Simulation summary

InAl$_3$P$_2$As$_2$ (P3m1, trigonal), Te substituting for P (next to 1 Al and 3 In), 1 in 18 by DFT-LDA (remark: doubtful: it includes the strain energy of another functional's geometry) => substitution energy E$_{sub}$ 1.3 eV
Tl$_2$Pt$_2$O$_7$ pyrochlore, Pb substituting for Tl, 1 in 8 by MACE-MPA-0 (machine-learned potential) => substitution energy E$_{sub}$ -0.9 eV
BeHg$_3$Te$_4$ (Amm2, orthorhombic), I substituting for Te (next to 1 Be and 3 Hg), 1 in 16 by BEEF-vdW (remark: doubtful: it includes the strain energy of another functional's geometry) => substitution energy E$_{sub}$ -0.2 eV
NbCoB$_2$ (Pnma, orthorhombic), Rh substituting for Co, 1 in 8 by HSE => substitution energy E$_{sub}$ -0.2 eV
alpha′-aluminum hydride, Zn substituting for Al (site 1 of 2), 1 in 18 by HSE (remark: doubtful: it includes the strain energy of another functional's geometry) => substitution energy E$_{sub}$ 3.3 eV
La$_3$Ir$_7$Pd$_2$ (C2/m, monoclinic), Ag substituting for Ir (6-fold site), 1 in 21 by r²SCAN+D3(BJ)+SOC (remark: doubtful: it includes the strain energy of another functional's geometry) => substitution energy E$_{sub}$ 0.8 eV
L10 NiPt (P4/mmm, tetragonal), Zn substituting for Pt, 1 in 16 by GGA-PBEsol => substitution energy E$_{sub}$ -0.5 eV
In$_3$SbS$_6$ (P2$_1$/m, monoclinic), Si substituting for Sb, 1 in 4 by optB88-vdW (remark: doubtful: it includes the strain energy of another functional's geometry) => substitution energy E$_{sub}$ 0.7 eV
mitrofanovite Pt$_3$Te$_4$, Ir substituting for Pt (next to 3 Pt and 3 Te), 1 in 12 by GGA-PBEsol => substitution energy E$_{sub}$ 0.9 eV
YRhAl$_4$Ge$_2$ (R$\bar{3}$m, rhombohedral), Co substituting for Rh, 1 in 4 by MACE-MPA-0 (machine-learned potential) => substitution energy E$_{sub}$ 0.9 eV
Sr2Cu4ZnSi3 (C222), As substituting for Si (4-fold site), 1 in 9 by r²SCAN+SOC (remark: doubtful: it includes the strain energy of another functional's geometry) => substitution energy E$_{sub}$ -0.6 eV
CaPd$_2$NiGa$_4$ (R$\bar{3}$m, rhombohedral), Cu substituting for Pd, 1 in 8 by r²SCAN+rVV10 (remark: doubtful) => substitution energy E$_{sub}$ 0.9 eV